Computed values

PdSO4 [P42/m] by DFT-r2SCAN -> average vibrational frequency of the palladium atoms 186 cm⁻¹, average vibrational frequency of the sulfur atoms 662 cm⁻¹, average vibrational frequency of the oxygen atoms 541 cm⁻¹
Zr4SiN2 [Cmcm] by DFT-r2SCAN -> average vibrational frequency of the zirconium atoms 187 cm⁻¹, average vibrational frequency of the silicon atoms 310 cm⁻¹, average vibrational frequency of the nitrogen atoms 447 cm⁻¹
Ca2InSbO6 [P21/c] by DFT-r2SCAN -> average vibrational frequency of the calcium atoms 215 cm⁻¹, average vibrational frequency of the indium atoms 181 cm⁻¹, average vibrational frequency of the antimony atoms 245 cm⁻¹, average vibrational frequency of the oxygen atoms 419 cm⁻¹
orthorhombic AlH3 [Pnnm] by DFT-r2SCAN -> average vibrational frequency of the aluminum atoms 308 cm⁻¹, average vibrational frequency of the hydrogen atoms 1125 cm⁻¹
K3CeY2Se6 [C2/m] by r2SCAN+rVV10 -> average vibrational frequency of the potassium atoms 123 cm⁻¹, average vibrational frequency of the cerium atoms 113 cm⁻¹, average vibrational frequency of the yttrium atoms 139 cm⁻¹, average vibrational frequency of the selenium atoms 129 cm⁻¹
monoclinic ZrVO4 [C2/m] by r2SCAN+U -> average vibrational frequency of the zirconium atoms 232 cm⁻¹, average vibrational frequency of the vanadium atoms 324 cm⁻¹, average vibrational frequency of the oxygen atoms 432 cm⁻¹
tetragonal BaY2MnS5 [I4/mcm] by DFT-r2SCAN -> average vibrational frequency of the barium atoms 77 cm⁻¹, average vibrational frequency of the yttrium atoms 130 cm⁻¹, average vibrational frequency of the manganese atoms 185 cm⁻¹, average vibrational frequency of the sulfur atoms 211 cm⁻¹
trigonal Ba2SrO3 [P-3m1] by DFT-r2SCAN -> average vibrational frequency of the barium atoms 98 cm⁻¹, average vibrational frequency of the strontium atoms 129 cm⁻¹, average vibrational frequency of the oxygen atoms 248 cm⁻¹
buetschliite-type K2Mn(SeO3)2 by r2SCAN+U -> average vibrational frequency of the potassium atoms 119 cm⁻¹, average vibrational frequency of the manganese atoms 179 cm⁻¹, average vibrational frequency of the selenium atoms 256 cm⁻¹, average vibrational frequency of the oxygen atoms 398 cm⁻¹
MgAgAs-type ErPtSb by DFT-r2SCAN -> average vibrational frequency of the erbium atoms 122 cm⁻¹, average vibrational frequency of the platinum atoms 96 cm⁻¹, average vibrational frequency of the antimony atoms 136 cm⁻¹
monoclinic Ca2ScVO6 [P2_1/c] by DFT-r2SCAN -> average vibrational frequency of the calcium atoms 201 cm⁻¹, average vibrational frequency of the scandium atoms 287 cm⁻¹, average vibrational frequency of the vanadium atoms 296 cm⁻¹, average vibrational frequency of the oxygen atoms 405 cm⁻¹
ScOF [P21/c] by DFT-r2SCAN -> average vibrational frequency of the scandium atoms 291 cm⁻¹, average vibrational frequency of the oxygen atoms 441 cm⁻¹, average vibrational frequency of the fluorine atoms 273 cm⁻¹